Simulation summary

Calculations on C17H13ClCuN2O6 in P-1 with r2SCAN+rVV10 yield a per-atom electron population of the occupied C(2p) states of 2.7, a mean energy of the filled carbon 2p states measured from the valence band edge of -5.31 eV, a per-atom electron population of the occupied O(2p) states of 4.7, a mean energy of the filled oxygen 2p states measured from the valence band edge of -4.09 eV, a per-atom electron population of the occupied Cl(3p) states of 1.4 and a mean energy of the filled chlorine 3p states measured from the valence band edge of -8.41 eV. With r2SCAN+rVV10, we obtain for Tl2MgHgI6 in R3 a per-atom electron population of the occupied Tl(6s) states of 2.0, a mean energy of the filled thallium 6s states measured from the valence band edge of -3.98 eV, a per-atom electron population of the occupied Tl(6p) states of 1.0, a per-atom electron population of the occupied Hg(5d) states of 10, a mean energy of the filled mercury 5d states measured from the valence band edge of -6.70 eV and a per-atom electron population of the occupied I(5p) states of 5.4. Calculations on Ni3Ga2Al in P4/mmm with r²SCAN yield a per-atom electron population of the occupied Ni(3d) states of 8.9, a barycentre of the filled part of the Ni 3d band referenced to the Fermi energy of -2.27 eV, a per-atom electron population of the occupied Ga(4s) states of 1.1, a barycentre of the filled part of the Ga 4s band referenced to the Fermi energy of -7.90 eV, a per-atom electron population of the occupied Ga(4p) states of 2.4 and a barycentre of the filled part of the Ga 4p band referenced to the Fermi energy of -4.78 eV. Calculations on CuAu-type CuInTe2 with r2SCAN+rVV10 yield a per-atom electron population of the occupied Cu(3d) states of 9.8, a mean energy of the filled copper 3d states measured from the valence band edge of -2.26 eV, a per-atom electron population of the occupied In(5s) states of 1.2, a mean energy of the filled indium 5s states measured from the valence band edge of -6.45 eV, a per-atom electron population of the occupied In(5p) states of 1.7 and a per-atom electron population of the occupied Te(5s) states of 1.7. Calculations on Ag5In3 in C2/c with r²SCAN yield a per-atom electron population of the occupied Ag(4d) states of 9.8, a barycentre of the filled part of the Ag 4d band referenced to the Fermi energy of -5.15 eV, a per-atom electron population of the occupied In(5s) states of 1.3, a barycentre of the filled part of the In 5s band referenced to the Fermi energy of -5.81 eV, a per-atom electron population of the occupied In(5p) states of 2.4 and a barycentre of the filled part of the In 5p band referenced to the Fermi energy of -3.54 eV. Calculations on Ba2Sb2O2Se3 in C2/m with r2SCAN+rVV10 yield a per-atom electron population of the occupied Ba(5p) states of 5.9, a mean energy of the filled barium 5p states measured from the valence band edge of -12.44 eV, a per-atom electron population of the occupied Sb(5s) states of 1.7, a mean energy of the filled antimony 5s states measured from the valence band edge of -7.90 eV, a per-atom electron population of the occupied Sb(5p) states of 1.9 and a mean energy of the filled antimony 5p states measured from the valence band edge of -3.94 eV. With r²SCAN, we obtain for BaSiTeO6 in P-31c a per-atom electron population of the occupied Ba(5p) states of 5.9, a mean energy of the filled barium 5p states measured from the valence band edge of -9.61 eV, a per-atom electron population of the occupied Si(3p) states of 0.9, a mean energy of the filled silicon 3p states measured from the valence band edge of -4.19 eV, a per-atom electron population of the occupied Te(5s) states of 0.8 and a mean energy of the filled tellurium 5s states measured from the valence band edge of -9.14 eV. With r²SCAN, we obtain for YbFe4Ge2 in P42/mnm a per-atom electron population of the occupied Ge(4s) states of 1.4, a barycentre of the filled part of the Ge 4s band referenced to the Fermi energy of -9.36 eV, a per-atom electron population of the occupied Ge(4p) states of 3.2 and a barycentre of the filled part of the Ge 4p band referenced to the Fermi energy of -3.48 eV.